| Formula | Case | Functional | Result |
|---|---|---|---|
| SiO2 with the STF topology at 309 K and 1.5 bar | SF6 alone | Our DFT code (PBE-D4) | Qst 45.9 kJ mol⁻¹; guest diffusion barrier 3.69 RT |
| CAN-structured AlPO4 molecular sieve under 8 bar at 365 K | Cl2 alone | VASP (PBE-D3) | Qst 40.1 kJ mol⁻¹; guest diffusion barrier 0.361 RT; log10 of the Henry adsorption constant in mmol/(g bar) 1.88 |